Task: estimate the r2SCAN meta-GGA result for CaPbHf₂O₆ in P4/mmm, No. 123 (remark: doubtful: it includes the strain energy of another functional's geometry).
Answer: ΔHf -3.2 eV atom⁻¹

Task: estimate the PET-OMat-S (machine-learned potential) result for a free-standing 2D crystal of HfTaSe₄ (+1% uniaxial strain in its plane, at right angles to a shortest lattice vector).
Answer: energy difference ΔE with respect to the unstrained lattice 0.867 meV per atom and 2D uniaxial stress σ (positive in tension) 0.707 N/m